With HSE06 hybrid DFT, we obtain for substitutional Si on an In site near the amorphous HfO2/amorphous In2O3 interface (at a depth of 3.1 Å in amorphous In2O3 from interface 1) (remark: one site in one model; the glass itself may hold the carrier; includes a wider rearrangement of the stack; this method missed its lab check) a transition level above valence band of amorphous In2O3 (+3/+1) of 1.35 eV.